OH-terminated α-cristobalite SiO$_2$(101) with 4.9 single Si-OH groups per nm², band of the O-H stretch of hydrogen-bonded OH bonded to Si (mixed with the antisymmetric C-H stretch of CH3 bonded to N; C-H stretch of CH3 bonded to N; the lower in wavenumber of 2 such; one mode per cell) at the reacting site before the step O-Mo(NMe2)3* → O-MoH(NMe2)2* + MeN=CH2 (earlier: Mo(NMe2)4 binds at O-H and loses NMe2 as HNMe2), slab model with a cell area of 1.6 nm²; rev-vdW-DF2; ⟨d⟩ of the stretching bonds 1.014 Å
HfO$_4$Zr (space group Pc, no. 7), Y$_{Zr}$-Ta$_{Hf}$ complex, polar orthorhombic phase, Hf and Zr in alternate (001) planes, charge -1, spin 1/2, about C1 symmetry, nucleus: Zr with 7 O at 2.05 to 2.25 Å, 3.46 Å from the atom with the most spin; hybrid DFT (HSE06) (remark: hardly checked against measurements for such a metal; the isotropic part is numerically unsure by about 3 MHz; the isotropic part lacks core polarization); a$_{iso}$(⁹¹Zr) -9.09 MHz
C on O's site near the interface of amorphous HfO2 on amorphous InGa3Zn2O8, 0.1 Å into the amorphous HfO2 from interface 1; hybrid DFT (HSE06) (remark: one site in one model; one charge is only metastable; includes a wider rearrangement of the stack; its depth differs with its charge; this method missed its lab check); (+6/+2) charge transition level above the VBM of amorphous InGa$_3$Zn$_2$O$_8$ 3.40 eV; (+4/+3) charge transition level above the VBM of amorphous InGa$_3$Zn$_2$O$_8$ 4.21 eV; (+2/+1) charge transition level above the VBM of amorphous InGa$_3$Zn$_2$O$_8$ 4.01 eV; (+2/-2) charge transition level above the VBM of amorphous InGa$_3$Zn$_2$O$_8$ 3.66 eV
amorphous indium-zinc oxide (1:2 In:Zn), O atom (of those within 4 Å) whose 1s level changes most at an O vacancy holding one H (charge +1); HSE06 on r2SCAN geometries (remark: such values missed their lab check; a learned potential made the glass; some sites include a lasting rearrangement of the glass); 21-site mean of the magnitude of C_Q = eQV_zz/h for O-17 3.23 MHz; minimum absolute nuclear quadrupole coupling constant C_Q of oxygen-17 among 21 sites 1.20 MHz; largest absolute ¹⁷O quadrupole coupling constant C_Q among 21 sites 5.90 MHz; variability (1 SD) in the magnitude of the ¹⁷O QCC (C_Q) across 21 sites 1.51 MHz; mean magnitude of the ¹⁷O quadrupolar coupling constant C_Q over the 4 sites coordinated by 2 In and 1 Zn 5.19 MHz; mean magnitude of the ¹⁷O quadrupolar coupling constant C_Q over the 7 sites coordinated by 2 In and 2 Zn 2.23 MHz
Ga(CH$_2$)(CH$_3$)$_2$ + HBr abstraction channel of the gas-phase Br + Ga(CH$_3$)$_3$ reaction; CCSD(T)//ωB97X-D3(BJ); enthalpy change from reactants to products at 298 K 48.2 kJ/mol
AgGaP$_2$Se$_6$ (monolayer, CuInP$_2$S$_6$-type), with no polar displacement, on the polar form's lattice; DFT (PBEsol) (remark: not checked against measurements; it has no polar well); total-energy difference E$_{tot}$ − E$_{tot}$(polar) 0.0 meV per 10-atom cell
amorphous In-Ga oxide (In:Ga = 1:5), Ga atom (bonded to 4 O; 3.53 Å from the defect) at an O vacancy with two H 4.0 and 5.8 Å away (charge +2; as one H on metal and a hydroxyl; the missing O was bonded to 3 Ga; the metals nearest to the vacant site are Ga at 2.1 Å, Ga at 2.2 Å, Ga at 2.6 Å, Ga at 2.8 Å and Ga at 3.0 Å); LAK on r2SCAN geometries (remark: such values missed their lab check; a learned potential made the glass; includes a lasting rearrangement of the glass; the sign means little, as η is near 1); quadrupole interaction constant C_Q of the ⁷¹Ga nucleus 20.1 MHz
Al$_7$GaN$_8$ (space group Cm, no. 8), B$_{Al}$ center, atomically ordered alloy, substitution at the 4b Wyckoff site, 4 neighbouring N atoms, average site–N distance 1.89 Å; DD-RSH-CAM; transition level ε(+1/0) measured from the VBM 1.32 eV; transition level ε(+1/0) measured down from the CBM 4.67 eV
Pd2Al3 (space group P-3m1), free-standing 0.63 nm thick (11-20) film, 3 atomic layers; DFT (r2SCAN); g(E$_F$), electronic density of states per atom at the Fermi level 0.416 states/(eV atom)
cyclo[CCHCHCHCHCHCHCH] adsorbed on Al/Cu-terminated η2-CuAl(001) (axes b < c < a); rev-vdW-DF2; shortest interfacial C–Al bond, adsorbate C to surface Al 2.01 Å; maximum C-C bond length within the adsorbate 1.44 Å
gas-phase dissociative ionization e⁻ + MgCp(OSiMe3) → Mg(OSiMe3) + Cp⁺ + 2 e⁻; B2GP-PLYP-D3(BJ)//ωB97X-D3(BJ) (remark: not checked against measurements); thermodynamic threshold energy at 0 K 11.74 eV
bare Ir(111), band of the bend of CH bonded to two C and Ir (mixed with the C-C stretch of CH bonded to two C and Ir; bend of CH bonded to two C and Pt; the 4th highest in wavenumber of 6 such; one mode per cell) at the reacting site after the step Pt(MeCp)Me3 → Pt(MeCp)Me2* + Me*, 1.0 nm² cell; rev-vdW-DF2 (remark: not checked against measurements; other bonds also changed, which the equation doesn't show; the product may have lower forms); integrated IR absorption intensity per cell, polarised along the surface normal 0.0 km/mol